formula	case	theory	remark	result
bare TiN(100)	reaction Ru(tmm)(CO)3 → Ru(tmm)(CO)2* + CO* (Ru(tmm)(CO)3 = tricarbonyl(trimethylenemethane)ruthenium) at a full inhibitor layer of diethyl disulfide (bound by Et2S2 → 2 C2H5S*; 2.8 per nm²), less one molecule per cell,, 1.78 nm² cell	rev-vdW-DF2//r²SCAN+rVV10	not checked against measurements; other bonds change too	ΔE, separated reactants → adsorbed products 1.00 eV
amorphous HfO2 surface with 6.7 F atoms per nm²	reaction Mo(CO)6 → Mo(CO)5* + CO, 1.19 nm² surface unit cell	optB88-vdW//r²SCAN+rVV10	not checked against measurements; one patch of a glass that a learned potential made; the slab has a lower form	ΔE, separated reactants → adsorbed products 0.04 eV; E(separated products) − E(separated reactants) 0.49 eV; ΔE_rxn (separated reactants → separated products, surface annealed) 0.38 eV; byproduct desorption energy, E_des 0.45 eV
amorphous MoO3 slab with a surface OH density of 4.1 per nm², modeling the native oxide on molybdenum	reaction Ru(tmm)(CO)3 → Ru(tmm)(CO)2* + CO (Ru(tmm)(CO)3 = tricarbonyl(trimethylenemethane)ruthenium) at a full inhibitor layer of bis(dimethylamino)dimethylsilane (bound by SiMe2(NMe2)2 + H* → SiC4H12N* + C2H7N; 2.0 per nm²), less one molecule per cell,, 1.46 nm² surface unit cell	r²SCAN+rVV10	not checked against measurements; one patch of a glass that a learned potential made	ΔE, separated reactants → adsorbed products 0.52 eV; E(separated products) − E(separated reactants) 0.73 eV
clean ruthenium (10-10) surface	reaction MoOCl4 → MoOCl3* + Cl*, 0.92 nm² surface unit cell	optB88-vdW//r²SCAN+rVV10	not checked against measurements; its electronic state is in doubt; other bonds change too; r2SCAN+rVV10's magnetism here may be an artefact	reaction energy with the products still adsorbed and the surface annealed, referenced to the separated reactants -6.53 eV
clean copper (110) surface	reaction C4H9S* → C4H8 + SH* at a full inhibitor layer of butanethiol (bound by BuSH → C4H9S* + ½ H2; 5.6 per nm²), 1.08 nm² surface unit cell	RPBE//r²SCAN+rVV10	r2SCAN+rVV10 missed its lab check on layers' densities and losses; a surface atom is also pulled from its site; other bonds change too	energy change of reaction, with the products still adsorbed 0.90 eV; energy change of reaction, with the gaseous product released from the surface -0.18 eV; byproduct desorption energy, E_des -1.08 eV
a-SiO2 (4.1 OH/nm²)	reaction O-[C3H9Si]* + ZrCp(NMe2)3 → O-Zr(C5H5)(NMe2)2* + [C3H9Si]NMe2 (ZrCp(NMe2)3 = (cyclopentadienyl)tris(dimethylamido)zirconium) at a full inhibitor layer of (dimethylamino)trimethylsilane (bound by SiMe3(NMe2) + H* → SiC3H9* + C2H7N; 2.8 per nm²), less one molecule per cell,, 1.45 nm² surface unit cell	rev-vdW-DF2//r²SCAN+rVV10	not checked against measurements; one patch of a glass that a learned potential made; the slab has a lower form	E(separated products) − E(separated reactants) 0.26 eV
bare W(110)	reaction WF6 → WF5* + F* at a full inhibitor layer of acetic acid (bound by AcOH → C2H3O2* + ½ H2; 7.4 per nm²), less one molecule per cell,, 1.48 nm² cell	rev-vdW-DF2//r²SCAN+rVV10	not checked against measurements; the inhibitors move aside, over an unknown barrier	ΔE, separated reactants → adsorbed products 0.23 eV
amorphous WO3 with 4.1 OH per nm² (a model of tungsten's native oxide), carrying the product of Ru(PhEt)(Et-chd) → Ru(PhEt)* + Et-chd	reaction Ru(PhEt)* + H2 → Ru(H2)* + PhEt, 1.46 nm² surface unit cell	optB88-vdW//r²SCAN+rVV10	not checked against measurements; its electronic state is in doubt; one patch of a glass that a learned potential made; the precursor's own reaction is doubtful	E(separated products) − E(separated reactants) 2.21 eV
amorphous Si3N4 with 4.3 F and 4.3 NH per nm²	reaction Hf(MeCp)2Me(OMe) → Hf(MeCp)2(OMe)* + Me* (opening one of the surface's Si-N bonds; Hf(MeCp)2Me(OMe) = methoxo(methyl)bis(methylcyclopentadienyl)hafnium), 1.16 nm² cell	ωB97M-V//r²SCAN+rVV10	not checked against measurements; its edge-sharing tetrahedra may be unusually reactive; one patch of a glass that a learned potential made; the slab has a lower form	ΔE, separated reactants → adsorbed products -1.34 eV